DFT results

formation of acac_ads and H_ads from Hacac_ads on the Mo(321) slab, Hacac: acetylacetone (enol), acac: acetylacetonate; optB88-vdW//rev-vdW-DF2 (remark: not checked against measurements); surface reaction energy ΔE, each adsorbate in its own cell: -1.23 eV
the reaction RuF4* → RuF3* + F* on Ru(0001); rev-vdW-DF2 (remark: this method puts whole depositions too far uphill); surface reaction energy ΔE, each adsorbate in its own cell: -0.51 eV
the reaction CH2NCH* → CH2NC* + H* on Ni/Si-terminated NiSi(010) (axes b < a < c); RPBE//rev-vdW-DF2 (remark: not checked against measurements); surface reaction energy ΔE, each adsorbate in its own cell: 0.34 eV
the reaction SiH2I* → SiHI* + H* on Si-terminated C49-TiSi2(021) (axes a < c < b); RPBE//rev-vdW-DF2 (remark: not checked against measurements); surface reaction energy ΔE, each adsorbate in its own cell: -0.23 eV
the reaction IrH(CO)2* → IrH(CO)* + CO* on Ir(111); RPBE//rev-vdW-DF2 (remark: this method puts whole depositions too far uphill); surface reaction energy ΔE, each adsorbate in its own cell: -0.06 eV
*Rh(CH2CHCH2)3 → *Rh(CH2CHCH2)2(CH2CHCH) + *H over Rh(111); RPBE//rev-vdW-DF2 (remark: this method puts whole depositions too far uphill); surface reaction energy ΔE, each adsorbate in its own cell: -1.13 eV
NH2* → NH* + H* on Al/Ir-terminated IrAl(110); RPBE//rev-vdW-DF2 (remark: not checked against measurements); surface reaction energy ΔE, each adsorbate in its own cell: -0.09 eV
amorphous SiO2 with 4.1 OH per nm², reaction O-[C5H13O2Si]* + MoF6 → O-MoF5* + [C5H13O2Si]F at a full inhibitor layer of trimethoxy(propyl)silane (bound by Si(nPr)(OMe)3 + H* → SiC5H13O2* + CH4O; 2.8 per nm²), 1.45 nm² cell; optB88-vdW//r2SCAN+rVV10 (remark: not checked against measurements; one patch of a glass that a learned potential made; the slab has a lower form); energy of the adsorbed products relative to the separated reactants: -0.14 eV; overall energy change of reaction from isolated reactants to isolated products: 0.41 eV
amorphous TiO2 with 4.1 OH per nm², reaction OH* + EtOH → OEt* + H2O (EtOH = ethanol), 1.46 nm² cell; r2SCAN+rVV10 (remark: not checked against measurements; one patch of a glass that a learned potential made); energy of the adsorbed products relative to the separated reactants: -0.65 eV; overall energy change of reaction from isolated reactants to isolated products: 0.13 eV; E_des of the gaseous product: 0.78 eV
cleavage of adsorbed SiHOC(CF3)(CHC(CF3)(O)) into surface-bound hexafluoroacetylacetonate and SiH on the (111) face of copper, hfac: hexafluoroacetylacetonate; rev-vdW-DF2 (remark: not checked against measurements); surface reaction energy ΔE, each adsorbate in its own cell: 0.44 eV
reaction Mo(N(CH3)2)2(NH)* + H* → Mo(N(CH3)2)(NH)* + HN(CH3)2* on Mo/N-terminated β-Mo2N(001); RPBE//rev-vdW-DF2 (remark: this method puts whole depositions too far uphill); surface reaction energy ΔE, each adsorbate in its own cell: -0.32 eV
amorphous HfO2 film surface with an areal OH density of 6.7/nm², reaction O-H* + HfCp(NMe2)3 → O-Hf(C5H5)(NMe2)2* + HNMe2 (HfCp(NMe2)3 = (cyclopentadienyl)tris(dimethylamido)hafnium) at a full inhibitor layer of 3-hexyne (bound by hexyne + H* → C6H11*; 2.5 per nm²), supercell area of 1.19 nm²; HSE06-D3(BJ)//r2SCAN+rVV10 (remark: not checked against measurements; a surface atom is drawn up, over an unknown barrier; one patch of a glass that a learned potential made); energy of the adsorbed products relative to the separated reactants: 0.71 eV; overall energy change of reaction from isolated reactants to isolated products: 0.16 eV
splitting of Al(CH2CHCH2)Cl* into AlCl* + CH2CHCH2* on the mixed aluminum/nickel-terminated NiAl(110) surface; rev-vdW-DF2 (remark: this method puts whole depositions too far uphill); surface reaction energy ΔE, each adsorbate in its own cell: 0.23 eV
the reaction Rh(cyclo[CCHCHCHCH])* → Rh* + cyclo[CCHCHCHCH]* on Al/Rh-terminated RhAl(110); optB88-vdW//rev-vdW-DF2 (remark: this method puts whole depositions too far uphill); surface reaction energy ΔE, each adsorbate in its own cell: 0.45 eV
dissociation of BH2OCH(CH2N(CH3)2)(CH3)* into BHOCH(CH2N(CH3)2)(CH3)* and H* on Ni(111); RPBE//rev-vdW-DF2 (remark: not checked against measurements); surface reaction energy ΔE, each adsorbate in its own cell: -0.39 eV
clean Si(001)-(2×1) surface, reaction SiH2Cl2(g) → SiHCl2* + H* (dissociative adsorption) at facing atoms of two dimer rows (bare Si and bare Si), surface supercell of 2.36 nm²; HSE06-D3(BJ)//r2SCAN+rVV10 (remark: not checked against measurements; a state with two lone dangling bonds may have a lower, spin-polarized form); energy of reaction, from isolated reactants to product: -2.25 eV